Simulation summary

compound, method, Δz of Ti from the topmost clean-surface atoms (positive outward) [Å], Ti offset from the lattice site [Å], shortest Ti–Rh distance [Å], net Bader charge of Ti [e], maximum host-atom displacement [Å]
Ti_Rh defect 2.2 Å below the Rh(111) surface, rev-vdW-DF2, -2.08, 0.08, 2.60, 1.41, 0.04